Computed values

Within LAK + defect scattering theory, the $\mathrm{O_{i}}$-$\mathrm{V_{Al}}$ complex in orthorhombic Al$_3$Ni (space group Pnma) (Al vacancy at Wyckoff 8d) (remark: not checked against measurements; only metastable, as the same atoms are lower as a pair; another form has nearly the same energy) is found to have a Δρ$_0$,avg/c in the dilute limit of 38.6 μΩ cm per at.%.

Within PBEsol + defect scattering theory, a single additional Sn atom in cubic cobalt disilicide (CoSi$_2$) (space group Fm-3m) (in a Si site, the original Si pushed off it) (remark: not checked against measurements; less reliable, as a host atom has left its site) is found to have a residual resistivity per atomic percent in the dilute limit of 17.3 μΩ cm per at.%.